Calculated properties

Formula & Symmetry & Method & Remark & Result & measured \\
\hline
PdPt2TeS4Se & P1 & r2SCAN+D3(BJ) & - & mass per unit volume 7.844 g cm⁻³; average nearest-neighbor distance 2.432 Å; lattice parameter a 6.234 Å; unit cell dimension b 6.235 Å; lattice parameter c 6.250 Å; mean nearest-neighbour (NN) distance of platinum for a coordination number of 6 2.463 Å & - \\
Hf$_{3}$NbPd$_{8}$ & Immm, no. 71 & GGA-PBEsol & - & mass per unit volume 12.59 g cm⁻³; average nearest-neighbor distance 2.745 Å; lattice parameter a 4.773 Å; unit cell dimension b 8.557 Å; lattice parameter c 9.554 Å; mean distance d$_{avg}$ of the 12 nearest atoms from the Hf site 2.891 Å & - \\
Bi4S3OCl4 & P3m1 & rVV10 & - & mass per unit volume 5.524 g cm⁻³; average nearest-neighbor distance 2.656 Å; lattice parameter a 8.013 Å; lattice parameter c 5.893 Å; average distance from the Bi site to the atoms in its nearest-neighbour shell 2.775 Å & - \\
rock-salt zinc selenide & - & GGA-PBEsol & - & mass per unit volume 6.568 g cm⁻³; average nearest-neighbor distance 2.633 Å; lattice parameter a 5.265 Å; minimum Zn–neighbor distance d$_{min}$ 2.633 Å & ZnSe (cubic, F-43m): density = 5.26 g/cm³ \\
SnTaF6 & Fm-3m & r²SCAN & - & mass per unit volume 4.031 g cm⁻³; average nearest-neighbor distance 2.025 Å; lattice parameter a 8.800 Å & - \\
ZrWB$_{4}$ & Immm, no. 71 & GGA-PBEsol & - & mass per unit volume 9.516 g cm⁻³; average nearest-neighbor distance 1.997 Å; lattice parameter a 3.110 Å; unit cell dimension b 5.350 Å; lattice parameter c 6.676 Å; mean distance d$_{avg}$ of the 12 nearest atoms from the Zr site 2.448 Å & - \\
As$_{2}$CuO$_{4}$ & P4/ncc, no. 130 & r²SCAN & not the ground state & mass per unit volume 4.969 g cm⁻³; average nearest-neighbor distance 1.830 Å; lattice parameter a 8.433 Å; lattice parameter c 5.214 Å; mean distance d$_{avg}$ of the 4 nearest atoms from the As site 1.956 Å & As2CuO4 (trippkeite, P42/mbc): density = 4.49 g/cm³ (single crystal) \\
In$_{2}$Ga$_{3}$P$_{3}$Se$_{3}$ & Pmm2, no. 25 & r²SCAN & - & mass per unit volume 4.767 g cm⁻³; average nearest-neighbor distance 2.419 Å; lattice parameter a 3.950 Å; unit cell dimension b 12.16 Å; lattice parameter c 5.574 Å; average distance from the Se site to the atoms in its nearest-neighbour shell 2.552 Å & - \\